With r2SCAN, we obtain for Al2Li4Si [R-3m] a volume per atom of 15.2 Å^3/atom.

With r2SCAN, we obtain for Br2Cl2Pb [C2/m] an ε_inf of 4.54.